Simulation summary

* hexagonal Nb3VSe8 (#187): DFT (LDA) density of electronic states g(E) within roughly 0.4 eV on either side of the Fermi level 0.719 states/eV per atom, spin polarization P close to the Fermi level -2.73 %, maximum spin magnetic moment on a single atom 0.465 Bohr magnetons
* monoclinic NbMo2PtSe8 (#10): SOGGA density of electronic states g(E) within roughly 0.4 eV on either side of the Fermi level 0.635 states/eV per atom